ωB97M-V/C-PCM//B3LYP-D4 predicts that the aqueous cleavage of the Si-N bond of Si(OSiH3)2(NH2)-NHSiH3 (a cluster model of silicon oxynitride) by HF with H3PO4 (3 further explicit waters, etchant at 1 mol/L, its parts already together, associative path) (remark: this method missed its lab check) has a ΔG_TS7 relative to the separated reactants, Si-N cleavage, 25 °C of -12.9 kJ/mol and a relative Gibbs energy of the post-reaction complex (25 °C, separated reactants as zero) of -67.7 kJ/mol.